Computed values

a free-standing (010) slab of polar orthorhombic (Pca21) HfO2 with 6 cation layers (polarization axis c, -3% applied biaxial strain, adsorbate-free) was studied in r2SCAN+rVV10 (remark: not checked against measurements), where its film-center polar displacement along the bulk polar direction divided by the bulk polar displacement equals 88 %, its magnitude of the in-plane cation–anion polar displacement at the film center equals 0.282 Å and its absolute out-of-plane polar displacement of the cations with respect to the anions at mid-film equals 0.000 Å.
a free-standing (101) slab of polar orthorhombic (Pca21) ZrO2 with 8 cation layers (polar axis along c, 1×2 cell, OH⁻ added to the positive face and H⁺ to the negative face, 1 of each per 74 Å² cell) was studied in r2SCAN+rVV10 (remark: not checked against measurements), where its film-center polar displacement along the bulk polar direction divided by the bulk polar displacement equals 83 %, its magnitude of the in-plane cation–anion polar displacement at the film center equals 0.189 Å and its polar displacement of cations relative to anions at the film center, toward the positive surface equals 0.151 Å.